{"compound": "tetragonal B2CSe", "space_group": "I-42d", "system": "at 5 GPa", "method": "HSE06", "calculated smallest direct gap [eV]": 1.561}
{"compound": "BeZnTe2", "space_group": "Pmc21", "method": "PBEsol", "static dielectric constant": 9.9}
{"compound": "Ti5Cu", "space_group": "Cmmm", "method": "SOGGA", "density of states within about 0.2 eV of the Fermi level [states/eV per atom]": 1.565}
{"compound": "orthorhombic CuTi2B2", "space_group": "Cmmm", "method": "RPA@r2SCAN", "formation energy [eV per atom]": -0.65}
{"compound": "monoclinic SiMoO5", "space_group": "C2/c", "method": "PBEsol", "transverse speed of sound in a polycrystal [km/s]": 3.612, "elastic Debye temperature [K]": 509.4}
{"compound": "Rb2PoBr6", "space_group": "I4/m", "method": "LDA", "hole mass (harmonic mean over directions) [m_e]": 0.972}
{"compound": "tetragonal Ag3CuTl4S4", "space_group": "I-42m", "method": "rVV10", "remark": "doubtful: the gap is so narrow that the bands may be inverted", "hole mass (harmonic mean over directions) [m_e]": 0.830}
{"compound": "rhombohedral tungsten disulfide", "system": "+6.75% shear strain between [11-20] and [0001]", "method": "HSE06+D3", "calculated band gap [eV]": 1.69, "expt.": "unstrained WS2 (3R, R3m): optical gap = 2.07 eV"}